First-principles data

With ωB97X-D3(BJ), we obtain for the transition state for the gas-phase protolysis reaction Ga(CH3)F2 + HF → GaF3 + CH4 (on the singlet potential energy surface) a breaking Ga–C bond length of 2.09 Å, a Ga-C Mayer bond order (breaking bond) of 0.70, a breaking H–F bond length of 1.19 Å, a H-F Mayer bond order (breaking bond) of 0.40, a r(Ga–F) for the bond being formed of 1.95 Å and a Mayer's bond order for the nascent gallium-fluorine bond of 0.53.